Calculated properties

Ta4NbW5 in P4/mmm by PBEsol → volume per atom 16.5 Å³/atom
ScAg8 in I4/mmm, (100) surface, 8.6 Å film by HSEsol (remark: doubtful: it includes the strain energy of another functional's geometry) → surface energy σ 1.14 J/m^2
hexagonal IrRu9 in P-6m2 by GFN1-xTB (tight binding) → bulk modulus K 212 GPa
monoclinic Bi3SbV4O16 in P2 by HSE06 (remark: doubtful: the cell and its end members may not have kept one structure) → alloy formation enthalpy from the Pbcn parent compounds BiVO4 and SbVO4 1.444 meV per atom
D019 Co3W in P63/mmc by AM05 → density of electronic states g(E) within roughly 0.4 eV on either side of the Fermi level 0.904 states/eV per atom, spin polarisation near the Fermi level -5.73 %, maximum spin magnetic moment on a single atom 0.314 μB
tetragonal Al2NiRu2Ti in P4mm, Sn_Al (next to 5 Al, 4 Ni, 4 Ru and 1 Ti), 1 in 8 by HSE06 → density of electronic states g(E) within roughly 0.4 eV on either side of the Fermi level 0.235 states/eV per atom
Mo4As5P in Cm by LDA (remark: doubtful: it includes the strain energy of another functional's geometry) → enthalpy of formation -0.34 eV per atom
tetragonal Zr3Li in I4/mmm, Hf_Li, 1 in 8 by HSE06 → substitution energy -0.92 eV
cubic Sn6SiO8 in F-43m by PBEsol → c44 27.75 GPa, ν_VRH 0.285
rhombohedral Al3Cu4 in R3m, (11-20) surface plane, 5.4 Å film by r²SCAN → density of electronic states g(E) within roughly 0.2 eV on either side of the Fermi level 0.397 states/eV per atom
orthorhombic VAl2O5 in Cmcm, (001) surface plane, 14.3 Å film by vdW-DF-cx (remark: doubtful: it includes the strain energy of another functional's geometry) → surface energy σ 1.45 J/m^2
InGa3P2As2 in P-4m2, N substituting for P, 1 in 8 by r²SCAN → substitution energy 1.46 eV